Simulation summary

With r2SCAN, we obtain for an electron trapped by its own lattice distortion in AgSnO(PO₄) in C2/c (remark: no self-trapped carrier was found) a self-trapping energy of 0.00 eV. Calculations on a self-trapped hole (STH) in ordered Hg₀.₂₅Cd₀.₇₅Te in P-4m2 with r²SCAN+rVV10 (remark: no self-trapped carrier was found) yield a self-trapping energy of 0.00 eV. With r2SCAN, we obtain for a self-trapped hole (STH) in Na₃VO₄·3H₂O in R3 a self-trapping energy of 0.82 eV, a trap level above the valence band edge of 1.87 eV and a lattice distortion energy of 1.05 eV. Calculations on an electron trapped by its own lattice distortion in ordered Sr₀.₂₅Ca₀.₇₅Te in Cmmm with r²SCAN+rVV10 (remark: no self-trapped carrier was found) yield a self-trapping energy of 0.00 eV. Calculations on a self-trapped electron in InSbSe in Pm with r²SCAN+rVV10 (remark: no self-trapped carrier was found) yield a self-trapping energy of 0.00 eV. Calculations on a self-trapped hole (STH) in CaAl₄S₇ in Pmn2₁ with r2SCAN yield a self-trapping energy of 0.45 eV, a trap level above the valence band edge of 1.31 eV, a lattice distortion energy of 0.86 eV and a hopping barrier of 0.31 eV. Calculations on a self-trapped hole (STH) in aluminum vanadate in I-4 with r2SCAN yield a self-trapping energy of 0.49 eV, a trap level above the valence band edge of 0.96 eV and a lattice distortion energy of 0.47 eV. Calculations on a self-trapped hole (STH) in In₂Se₂S in C2/m with r²SCAN+rVV10 (remark: The perfect crystal gains by a distortion that a defect or a carrier set off in another calculation, so it is probably unstable at 0 K, and these numbers are for the undistorted form) yield a self-trapping energy of 0.01 eV, a trap level above the valence band edge of 1.01 eV and a lattice distortion energy of 1.00 eV. With r²SCAN+rVV10, we obtain for a self-trapped hole in Mg4Te3S in Pmn21 a self-trapping energy of 0.10 eV, a trap level above the valence band edge of 0.67 eV and a lattice distortion energy of 0.57 eV. Calculations on a self-trapped hole in Ta4Co5As5 in I-4 with r2SCAN yield a self-trapping energy of 0.03 eV, a trap level above the valence band edge of 0.42 eV and a lattice distortion energy of 0.39 eV. With r2SCAN, we obtain for a self-trapped hole (STH) in marcasite-type iron diselenide (remark: no self-trapped carrier was found) a self-trapping energy of 0.00 eV. With r2SCAN, we obtain for a self-trapped electron in KNaS in Pnma (remark: no self-trapped carrier was found) a self-trapping energy of 0.00 eV. Calculations on a self-trapped hole (STH) in chalcopyrite copper gallium sulfide in I-42d with r2SCAN (remark: no self-trapped carrier was found) yield a self-trapping energy of 0.00 eV. Calculations on a self-trapped electron in Ba4Nb2TeO12 in R3m with r2SCAN yield a self-trapping energy of 1.24 eV, a trap level below the conduction band edge of 2.87 eV and a lattice distortion energy of 1.63 eV. Calculations on an electron trapped by its own lattice distortion in SrSc₂(SeO₃)₄ in P-1 with r2SCAN yield a self-trapping energy of 1.65 eV, a trap level below the conduction band edge of 4.19 eV, a lattice distortion energy of 2.54 eV and a hopping barrier of 1.02 eV. With r²SCAN+rVV10, we obtain for a self-trapped electron in AgZnInTe3 in Cm (remark: no self-trapped carrier was found) a self-trapping energy of 0.00 eV. With r2SCAN, we obtain for a self-trapped electron in tetragonal LaVO4 in I41/amd a self-trapping energy of 0.42 eV, a trap level below the conduction band edge of 1.37 eV, a lattice distortion energy of 0.95 eV and a hopping barrier of 0.25 eV. Calculations on a self-trapped hole in HfS2 in Fd-3m with r2SCAN (remark: no self-trapped carrier was found) yield a self-trapping energy of 0.00 eV. Calculations on a self-trapped electron in AgI3O8 in Pnc2 with r2SCAN yield a self-trapping energy of 1.18 eV, a trap level below the conduction band edge of 2.59 eV, a lattice distortion energy of 1.41 eV and a hopping barrier of 0.72 eV. Calculations on an electron trapped by its own lattice distortion in TlNdS₂ in R-3m with r²SCAN+rVV10 (remark: no self-trapped carrier was found) yield a self-trapping energy of 0.00 eV. Calculations on a self-trapped hole (STH) in Sr₂PO₃N in Pnma with r2SCAN yield a self-trapping energy of 0.71 eV, a trap level above the valence band edge of 1.87 eV, a lattice distortion energy of 1.16 eV and a hopping barrier of 0.33 eV. Calculations on a self-trapped hole (STH) in Rb₃Tl₂I₅ in C2/m with r²SCAN+rVV10 yield a self-trapping energy of 0.43 eV, a trap level above the valence band edge of 1.10 eV, a lattice distortion energy of 0.67 eV and a hopping barrier of 0.17 eV. Calculations on a self-trapped hole (STH) in barium digermanate in Cmce with r2SCAN yield a self-trapping energy of 0.73 eV, a trap level above the valence band edge of 2.03 eV, a lattice distortion energy of 1.30 eV and a hopping barrier of 0.06 eV. Calculations on a self-trapped hole (STH) in C₄H₆N₇NaO₂ in P2₁/c with r²SCAN+rVV10 yield a self-trapping energy of 0.40 eV, a trap level above the valence band edge of 0.96 eV, a lattice distortion energy of 0.56 eV and a hopping barrier of 0.40 eV. Calculations on a self-trapped hole (STH) in IrP₃O₉ in P-1 with r2SCAN yield a self-trapping energy of 0.55 eV, a trap level above the valence band edge of 1.21 eV, a lattice distortion energy of 0.66 eV and a hopping barrier of 0.21 eV. Calculations on a self-trapped hole in orthorhombic CaTiO3 in Pnma with r2SCAN (remark: By its imaginary polar vibration the perfect crystal would distort at 0 K, and these numbers are for the undistorted form) yield a self-trapping energy of 0.49 eV, a trap level above the valence band edge of 1.44 eV, a lattice distortion energy of 0.95 eV and a hopping barrier of 0.07 eV. With r²SCAN+rVV10, we obtain for a self-trapped electron in ZnInAsTe in R3m (remark: no self-trapped carrier was found) a self-trapping energy of 0.00 eV. With r2SCAN, we obtain for an electron trapped by its own lattice distortion in La₃CuO₂S₃ in Pnma (remark: no self-trapped carrier was found) a self-trapping energy of 0.00 eV. Calculations on an electron trapped by its own lattice distortion in Tl₂(IO₃)₃ in P-1 with r2SCAN yield a self-trapping energy of 0.70 eV, a trap level below the conduction band edge of 1.59 eV and a lattice distortion energy of 0.89 eV. Calculations on an electron trapped by its own lattice distortion in pyrochlore thulium titanate with r2SCAN yield a self-trapping energy of 0.54 eV, a trap level below the conduction band edge of 1.46 eV, a lattice distortion energy of 0.92 eV and a hopping barrier of 0.09 eV. Calculations on a self-trapped hole (STH) in K₂Na₄Be₂O₅ in P4₂/mnm with r2SCAN yield a self-trapping energy of 0.70 eV, a trap level above the valence band edge of 1.66 eV, a lattice distortion energy of 0.96 eV and a hopping barrier of 0.25 eV. With r2SCAN, we obtain for a self-trapped electron in Ba2Sn in Pnma (remark: no self-trapped carrier was found) a self-trapping energy of 0.00 eV.